Calculated properties

At the r2SCAN+rVV10 level, the band of the bend of OH bonded to Si (mixed with the Si-O stretch of OH bonded to Si; motion of the slab's own bonds; 2 modes per cell) at the reacting site before the step Ru(chd)(CO)3 → Ru(chd)(CO)2* + CO (chd = 1,3-cyclohexadiene) on α-cristobalite SiO2(101) surface with 4.9 single silanol groups per nm² (A_cell = 1.6 nm²) (remark: not checked against measurements) shows an IR intensity per cell from the dynamic dipole normal to the surface of 5.5 km/mol.